formula	symmetry	system	method	remark	computed band gap [eV]
monoclinic calcium triphosphide (CaP3)	C2/m	-	LDA	-	0.00
VW	P4/nmm	(110) surface, 8.7 Å film	r²SCAN	-	0.00
trigonal Hf2VN3	P-3m1	-	HSE06	doubtful	0.00
orthorhombic TiSb4	Cmmm	-	vdW-DF-cx	-	0.00
tetragonal Ni4Al (001)	I4/m	film thickness 7.1 Å	rVV10	-	0.00
In2PAs	Pmn21	(110) surface, 8.2 Å film	HSE06	-	1.29
Mg3Zr4	P63/m	(0001) surface, 9.9 Å film	HSE03	-	0.00
orthorhombic CaNiIn2	Cmcm	-	HSE06	-	0.00
orthorhombic Cs2NiPo2 (010)	Immm	film thickness 8.4 Å	HSE12	-	1.62
tetragonal Y5PtZn4 (110)	P4/mmm	film thickness 5.0 Å	r²SCAN+SOC	-	0.00
SrCa2NSb	P4/mmm	-	LDA	doubtful: the gap is so narrow that the bands may be crossed or inverted	0.06
hexagonal BaCrS3 (10-10)	P63/mmc	film thickness 17.1 Å	GGA-PBEsol	-	0.00
trigonal ordered Hg0.25Zn0.75Se (11-20)	P3m1	film thickness 6.1 Å	GGA-PBEsol	-	1.80
monoclinic CuAg3Zn2Si2S8	C2	-	DD-RSH-CAM	-	3.38
Rh2AsBi	P21/c	(010) surface, 9.8 Å film	GGA-PBEsol	-	0.00
Mg8La	-	(110) film, about 14 Å thick ({100} on the underlying cubic axes), with Cd for the outermost Mg	HSE03+SOC	-	0.00
PtNiCu3	Imm2	-	LDA	-	0.00
tetragonal Ru5Pt4 (001)	I4/mmm	film thickness 7.6 Å	HSE06	-	0.00
tetragonal neodymium oxide bromide (NdOBr)	P4/nmm	(100)-oriented surface, film thickness 4.0 Å	MVS	-	1.95
orthorhombic SrPb2F6 (001)	Immm	film thickness 6.2 Å	r²SCAN+rVV10+SOC	-	4.11
Cr3N2	-	(0001)-cut slab, ~7 Å thick, outermost N replaced by C	GGA-PBEsol	-	0.00
rhombohedral FeCo3 (11-20)	R-3m	film thickness 7.4 Å	HSE06	-	0.00
rhombohedral ordered Cd0.75Zn0.25S (11-20)	R3m	film thickness 8.1 Å	BEEF-vdW	-	1.87
La3GaO	C2/m	(010) surface, 8.7 Å film	HISS	-	0.00